Bi2MnTiO6 (P21), (100) surface by r2SCAN -> surface energy γ 0.70 J/m2
Al3 Mg1 (R-3m, rhombohedral) by r2SCAN -> mass density 2.51 g cm⁻³, E_hull (compound itself excluded from the hull) 51 meV/atom, cohesive energy (E_coh) 3.08 eV atom⁻¹, total DOS at the Fermi energy 0.39 per eV per atom
As2 Bi1 In2 (P-6m2, hexagonal) by r²SCAN+rVV10 -> bulk elastic modulus 56 GPa
Ga4 Te11 Zn9(110) (Pm, monoclinic) by r²SCAN+rVV10 -> surface energy γ 0.46 J/m2
Os1 Re3 Si2 Sr1 (Amm2, orthorhombic) by r²SCAN, with independent particles -> film extinction coefficient at 193 nm 2.29, thin-film refractive index (n) at λ = 193 nm 1.62, absorber thickness for OD = 3 at λ = 193 nm 47 nm
Y4Pt4O13 (Imm2) by r2SCAN -> V/N 12.4 A^3/atom
Ga1 Ni1 (P6/mmm, hexagonal), spin-orbit: if heavy by phonons alone in r²SCAN, at 300 K -> phonon-limited electrical resistivity at 300 K (r2SCAN, including any spin-orbit correction) 6.97 μΩ cm, electron mean free path λ at 300 K (r2SCAN, with any SOC correction) 17.1 nm
As2 Mg1 Si1(100) (Pna21, orthorhombic) by r2SCAN -> surface energy γ 0.66 J/m2